DFT results

## monoclinic CaGa₄O₇(201̄) on a rhombohedral Al₄C₃(0001) substrate
r2SCAN+rVV10 results
work of separation: 1.49 J/m²
shortest distance across: 1.86 Å
interface dipole: 0.0527 eV

## fcc Al(111) on a rhombohedral LiPb(011̄2) substrate
r2SCAN+rVV10 results
work of separation: 1.26 J/m²
shortest distance across: 2.94 Å
contact potential: 0.292 eV

## cubic Ge(110) on a cubic SiGe(110) substrate
r2SCAN+rVV10 results
work of separation: 2.97 J/m²
shortest distance across: 2.39 Å
interface dipole: 0.0340 eV

## tetragonal Ta₂Se(001) on an orthorhombic Bi₂SiO₅(100) substrate
r2SCAN+rVV10 results
remark: this method failed a lab check: work of separation
work of separation: 0.366 J/m²

## hexagonal ZnO(101̄0) on a trigonal CaO₂H₂(0001) substrate
r2SCAN+rVV10 results
work of separation: 0.880 J/m²
shortest distance across: 1.51 Å
interface dipole: 2.92 eV

## cubic Rb₃AuO(110) on a rhombohedral RbSmO₂(101̄4) substrate
r2SCAN+rVV10 results
work of separation: 0.413 J/m²
shortest distance across: 2.27 Å
interface dipole: -1.39 eV

## fcc Al(111) on a cubic HfO₂(111) substrate
r2SCAN+rVV10 results
remark: this method failed a lab check: work of separation
work of separation: 0.945 J/m²

## cubic V₃Si(100) on a cubic V₃Sb(100) substrate
r2SCAN+rVV10 results
work of separation: 5.77 J/m²
shortest distance across: 2.29 Å
contact potential: 0.724 eV

## tetragonal Ba₂ZrO₄(001) on a cubic CdTe(100) substrate
r2SCAN+rVV10 results
work of separation: 0.624 J/m²
shortest distance across: 2.18 Å
interface dipole: -2.35 eV

## fcc Cu(111) on a tetragonal TiAlN₂(110) [rock salt (100)] substrate, fit 2
r2SCAN+rVV10 results
work of separation: 1.87 J/m²
shortest distance across: 2.21 Å
contact potential: 2.50 eV

## orthorhombic Ag₂SeO₄(001) on a trigonal Mg₃Nb₆O₁₁(0001) substrate
r2SCAN+rVV10 results
work of separation: 1.91 J/m²
shortest distance across: 1.94 Å
interface dipole: 2.04 eV

## P4/nmm BiOCl(001) on Amm2 SrNb6O16(010)
r2SCAN+rVV10 results
work of separation: 0.326 J/m²
shortest distance across: 2.72 Å
interface dipole: -0.931 eV